Computed values

We ran r²SCAN+rVV10 on the reaction CH3* + H* → CH4(g) (recombinative desorption) at two neighbouring rebonded atoms at a step's foot (Si-CH3 and Ge-H) on otherwise H-covered Si(001)-2×1 with rebonded SB steps (4.73 nm² cell) (remark: a state with two lone dangling bonds may have a lower, spin-polarized form) and found that its ΔE_ZPE of the reaction, with the products at infinite separation is 0.01 eV.
When the reaction O-SiH2(NHtBu)* + OH → O-SiH2(OH)* + NHtBu (ligand's substitution by a radical; following O-H* + SiH2(NHtBu)2 → O-SiH2(NHtBu)* + tBuNH2; the grafted Si is bonded to one O of the surface) on α-cristobalite SiO2(101) with 4.9 single silanols per nm² (1.63 nm² cell) is calculated with r²SCAN+rVV10, the difference in zero-point energy between the separated products and the separated reactants (products minus reactants) is 0.04 eV.
We ran r²SCAN+rVV10 on the etch step (*N)SiF3 + HF(g) → *NH + SiF4(g) (HF breaking the last Si-N back bond; once the site has reacted with 2 HF) on a-Si3N4 (NH2 areal density = 4.3 nm⁻², NH areal density = 4.3 nm⁻²) (Si site with initial Si-F bond lengths of 1.58, 1.58 and 1.58 Å and Si-N of 1.67 Å, cleavage of the 1.67 Å bond, 1.16 nm² surface cell) (remark: its edge-sharing tetrahedra may be unusually reactive; one patch of a glass that a learned potential made; one site of one small amorphous model; the surface is metastable, as it has a lower form) and found that its zero-point correction ΔE_ZPE to the energy of reaction from isolated reactants to isolated products is 0.08 eV.
We ran r²SCAN+rVV10 on the reaction CH3* + H* → CH2* + H2(g) (elimination from an adsorbed fragment; the group's H leaves with the other site's H) at the two atoms of one dimer (Si-CH3 and Si-H) on 3C-SiC(001)-2x1, H-covered except at the site (1.52 nm² supercell) (remark: a structure isn't fully relaxed; its electronic state is in doubt) and found that its ΔE_ZPE of the reaction, with the products at infinite separation is -0.33 eV.
When the ligand transfer F* + SiHCl(CH3)2 → Cl* + SiHF(CH3)2, which hands Cl to a top Pb atom (originally bonded to 7 F) on β-PbF2 (111) surface (1.35 nm² supercell) is calculated with r²SCAN+rVV10 (remark: may include a rearrangement of the surface; other bonds change too), the reaction ZPE change, ΔZPE_rxn (separated products minus separated reactants) is 0.02 eV.
We ran r²SCAN+rVV10 on the ligand transfer F* + SiBr4 → Br* + SiFBr3, which hands Br to a top Hf atom (originally bonded to 5 F and 3 O) on F-covered monoclinic HfO2(-111), 18.3 F atoms/nm² (1.31 nm² supercell) (remark: the product has a lower form; the starting site has a lower form; the surface is metastable, as it has a lower form) and found that its reaction ZPE change, ΔZPE_rxn (separated products minus separated reactants) is 0.01 eV.
We ran r²SCAN+rVV10 on the etch step SOCl2(g) → Cl (on 1 Cu) + SOCl (on 3 Cu), with the surface's Cu-Cu and Cu-Cu formed, and Cu-Cu, Cu-Cu, Cu-Cu and Cu-Cu parted (SOCl2 breaking its S-Cl bond) on clean Cu2O(111) (cell area 1.24 nm²) (remark: the surface is metastable, as it has a lower form) and found that its ZPE correction to ΔE_rxn (product relative to separated reactants) is 0.00 eV.
We ran r²SCAN+rVV10 on the reaction O-H* + O-SiH3* → (O)2SiH2* + H2 (later ligand exchange; following O-H* + SiH3(NiPr2) → O-SiH3* + HNiPr2; the grafted Si is bonded to one O of the surface) on Si(100)-(2×1), with one OH and one H on each dimer, and every OH on the same side of the row (1.18 nm² cell) (remark: may be largely strain) and found that its zero-point contribution to the reaction energy, products at infinite separation is -0.18 eV.